Calculated properties

According to r2SCAN meta-GGA, ordered Ta$_{0.5}$Nb$_{0.5}$N (P31m) has a cell volume per atom of 11 Å³/atom.

At the HSE06 hybrid DFT level, CsMgCuSe$_2$ (Cmme) shows a lattice parameter a of 6.537 Å, a unit-cell parameter b of 14.78 Å, a lattice constant c of 6.125 Å, a calculated density of 4.250 g cm⁻³ and an average nearest-neighbor distance of 2.632 Å.

According to CHGNet 0.3.0 (machine-learned potential), TiAu5 (Cmmm) (at 10 GPa) has a lowest optical phonon frequency at Γ (imaginary shown as negative) of 50.74 cm^-1.

According to BEEF-vdW, AuGeP (R3m) has a bulk modulus K of 64 GPa.

According to PBEsol+D3(BJ), AgInP2Se5S (P1) has a cell volume per atom of 22 Å³/atom.

At the r2SCAN+D3(BJ)-ATM level, Hf$_3$TaN$_4$ (Pmm2) (+1.5% uniaxial strain along [100]) shows a calculated energy gap of 0.0 eV.

At the HSE06+D3(BJ) level, SbAs$_3$O$_2$S$_4$ (Cm) (remark: doubtful: it includes the strain energy of another functional's geometry) shows an energy of mixing ΔE$_{mix}$ (reference states: As$_2$OS$_2$ and Sb$_2$OS$_2$, both in space group Cmc21) of 34.86 meV/atom.

At the PET-OMAD-S (machine-learned potential) level, Ag$_2$Pt$_5$Cu (I4/mmm) shows a lowest optical phonon frequency at Γ (imaginary shown as negative) of 67.53 cm^-1.

According to HSE06 hybrid DFT, Sc$_3$RuAg$_2$ (P4/mmm) (+1% uniaxial strain along [001]) has a calculated energy gap of 0.0 eV.

According to BEEF-vdW, Ti$_3$Mn (Immm) (at 6 GPa) has a cell volume per atom of 15 Å³/atom.

According to r2SCAN meta-GGA, BaIn2S2Se2 (Cccm) has a lattice parameter a of 6.710 Å, a unit-cell parameter b of 11.28 Å, a lattice constant c of 11.23 Å, a calculated density of 4.601 g cm⁻³ and an average nearest-neighbor distance of 2.624 Å.

At the SCAN level, CaMgC$_4$ (Cmmm) shows an enthalpy of formation of 0.1 eV/atom.

According to WC, Sc$_3$FeO (Pm-3m) (-1.5% biaxial strain in the (111) plane) has a calculated energy gap of 0.0 eV.

At the DD-RSH-CAM level, BeZnO2 (I-42d) (+1.5% biaxial strain in the (100) plane) shows a calculated energy gap of 6.2 eV.

At the HSE06 hybrid DFT level, TaNbZn2 (P4/mmm) shows a calculated energy gap of 0.0 eV.

At the PET-OMat-S (machine-learned potential) level, Ga$_5$NAs$_4$ (Imm2) shows a bulk modulus K of 68 GPa.